{"formula": "MnFe2Pt", "sg": "R-3m", "case": "on the lattice of MnFe2Ni", "xc": "r2SCAN", "mean distance to the nearest neighbour [Å]": 2.542, "mean distance from the Pt site to its 12 nearest neighbours [Å]": 2.609}
{"formula": "In4AlSb5", "sg": "R3m", "xc": "PET-OMAD-S (machine-learned potential)", "lowest optical phonon at the zone centre (negative if imaginary) [cm⁻¹]": 26.80}
{"formula": "YAlO3 (yttrium orthoaluminate)", "sg": "Imma", "case": "[100] axis strained uniaxially by -2%", "xc": "r2SCAN", "lattice constant a [Å]": 5.099, "lattice constant b [Å]": 7.458, "lattice constant c [Å]": 5.259, "density [g/cm³]": 5.443, "mean distance to the nearest neighbour [Å]": 1.950, "shortest distance from Y to its first shell of neighbours [Å]": 2.233, "observed": "YAlO3 (orthorhombic, Pnma): density = 5.35 g/cm³ (single crystal, undoped)"}
{"formula": "ZrTi5Ga2N2", "sg": "Amm2", "xc": "PBEsol", "volume [Å³/atom]": 13.9}
{"formula": "HfW2C3", "sg": "P-3m1", "xc": "SevenNet-l3i5 (machine-learned potential)", "shear modulus (Hill average) [GPa]": 85.94, "Young's modulus (Hill average) [GPa]": 236.9, "elastic constant C11 [GPa]": 464.6, "elastic constant C12 [GPa]": 256.4, "elastic constant C13 [GPa]": 269.2, "elastic constant C33 [GPa]": 404.9}
{"formula": "Zn2Cd3S3Te2", "sg": "R3m", "xc": "r2SCAN", "volume [Å³/atom]": 26.6}
{"formula": "Mg4Pt3AuAlGa", "sg": "P1", "xc": "r2SCAN", "density [g/cm³]": 9.158, "mean distance to the nearest neighbour [Å]": 2.590, "lattice constant a [Å]": 5.220, "lattice constant b [Å]": 5.222, "lattice constant c [Å]": 7.786, "mean distance from Ga to its 4 nearest neighbours [Å]": 2.511}
{"formula": "Cu2AlBSe4", "sg": "I-4", "xc": "PBEsol", "formation energy [eV/atom]": -0.35}